Calculated properties

tetragonal NbAs [I41md], self-supporting film (orientation (001), thickness 1.18 nm), 8-atomic-layer asymmetric slab, ordered Cl adsorption on the Nb-terminated top side at 8.3 × 10¹⁴ atoms/cm², 300 K, conduction along the high-conductance in-plane <100> axis
functional: r2SCAN
remark: not checked against measurements; for the clean film: magnetic here, unlike the bulk, perhaps spuriously
fraction of the adsorbate-free film's ballistic conductance along the same lattice direction: 1.63